Simulation summary

r²SCANh gives BaSn2N2 (R-3m) a calculated E_g of 0.45 eV.
DFT (LDA) gives NaLi7O4 (Imm2) (remark: doubtful: it includes the strain energy of another functional's geometry) a formation energy of -1.96 eV atom⁻¹.
GW (G0W0 from r²SCAN) predicts that GeSiO₄ (I4₁md) (ε_[110] = -2%, uniaxial) has a calculated E_g of 6.20 eV.
DFT-HSE06 gives CaMg5As4 (P-3m1) (-4.5% biaxial strain in the (10-10) plane, other dimensions held) a ⟨d_NN⟩ of 2.622 angstrom, a minimum first-shell distance around Ca of 2.941 angstrom and a longest Ca bond length in the first coordination shell of 2.994 angstrom.
DFT-HSE06 gives EuAgBi (P6₃mc) a magnetic moment of 2.33 μ_B/atom.
DFT-PBEsol predicts that GeSi₅N₈ (F4̄3m) (at a pressure of 6 GPa) has a calculated direct band gap of 3.536 eV.
WC predicts that Pb₂SnSiAs₄ (I4̄) (fixed Cd₂SnSiAs₄ cell) has an electronic DOS in a window of about ±0.2 eV centered on the Fermi energy of 0.320 states/eV per atom.
DFT-HSE06 predicts that HfCrC (P3m1) (remark: without LO-TO splitting) has a top zone-centre optical mode of 648 cm⁻¹.
optB88-vdW gives Rb2CsRhF6 (Fm-3m) a calculated direct band gap of 2.226 eV.
DFT-PBEsol predicts that TiCoSi (P6₃mc) has a formation energy of -0.80 eV atom⁻¹.
DFT-PBEsol predicts that WTiSi₃C₅ (P3m1) (remark: doubtful: the cell's symmetry or starting geometry may have kept it from a lower structure) has an electronic DOS in a window of about ±0.2 eV centered on the Fermi energy of 0.341 states/eV per atom.
DFT-r2SCAN gives RbCdP (P4/nmm) (on the lattice of KCdP) a calculated E_g of 0.88 eV.
PET-MAD-S 1.6 (machine-learned potential) gives MoNb₂W₃ (P4/mmm) a modulus of rigidity (Hill average) of 71.40 GPa, a modulus of elasticity (Hill average) of 189.0 GPa, an elastic constant C11 of 279.2 GPa, an elastic constant C12 of 127.2 GPa, an elastic constant C13 of 129.8 GPa and an elastic constant C33 of 274.4 GPa.
SevenNet-0+D3(BJ) (machine-learned potential) predicts that Sn₄SiGe₃ (Cm) (remark: without LO-TO splitting) has a top zone-centre optical mode of 321 cm⁻¹.
DFT-HSE06 predicts that Ag2Zn2AlGaTe6 (P1) (at 3 GPa) has a lowest optical-branch frequency at the BZ center (negative for an imaginary mode) of 30.38 cm⁻¹.
DFT (LDA) predicts that CaMgS₂ (R3̄m) has a calculated E_g of 2.42 eV.